Computed values

cubic double perovskite Ba2CaMoO6 was studied in G0W0@r2SCAN, where its calculated difference between the direct and fundamental G0W0 band gaps without excitonic effects equals 0.06 eV.

Ca2SnCl6 (space group R-3) was studied in G0W0@r2SCAN, where its calculated difference between the direct and fundamental G0W0 band gaps without excitonic effects equals 0.00 eV.

Within G0W0@r2SCAN, MgMoO4 (space group P3121) is found to have a calculated difference between the direct and fundamental G0W0 band gaps without excitonic effects of 0.01 eV.

Within G0W0@r2SCAN, KInBr2 (space group Pnma) is found to have a calculated difference between the direct and fundamental G0W0 band gaps without excitonic effects of 0.06 eV.

Within G0W0@r2SCAN, RbInBr4 (space group I41/a) is found to have a calculated difference between the direct and fundamental G0W0 band gaps without excitonic effects of 0.00 eV.

Within G0W0@r2SCAN, SrB2O3F2 (space group P31m) is found to have a calculated difference between the direct and fundamental G0W0 band gaps without excitonic effects of 0.13 eV.

K2VO2(AsO4) (space group P1) was studied in G0W0@r2SCAN, where its calculated difference between the direct and fundamental G0W0 band gaps without excitonic effects equals 0.01 eV.

Within G0W0@r2SCAN, KHSO5·H2O (space group C2/c) is found to have a calculated difference between the direct and fundamental G0W0 band gaps without excitonic effects of 0.00 eV.

Within G0W0@r2SCAN, Y2MgGeO6 (space group P21/c) is found to have a calculated difference between the direct and fundamental G0W0 band gaps without excitonic effects of 0.00 eV.

Cs2GaAlH4 (space group Pmma) was studied in G0W0@r2SCAN, where its calculated difference between the direct and fundamental G0W0 band gaps without excitonic effects equals 0.00 eV.